DFT results

Q: What does ωB97M-V//ωB97X-D3(BJ) give for the gas-phase dissociation Co(CO)2(NO)(py)⁻ (in loosely held pieces) → Co(CO)2(py) + NO⁻ (py: pyridine) (remark: not checked against measurements; spin-contaminated)?
A: The energy of dissociation at 0 K is 2.51 eV.

Q: What does ωB97M-V//ωB97X-D3(BJ) give for the gas-phase dissociation BMe2(SMe)⁺ → BMe2 + SMe⁺ (rearranged) (remark: not checked against measurements)?
A: The energy of dissociation at 0 K is 3.50 eV.

Task: estimate the ωB97M-V//ωB97X-D3(BJ) result for the gas-phase dissociation Sb(NMe2)2⁺ → Sb(NMe2) + NMe2⁺ (rearranged) (remark: not checked against measurements; a ground state's spin is unsure).
Answer: energy of dissociation at 0 K 1.76 eV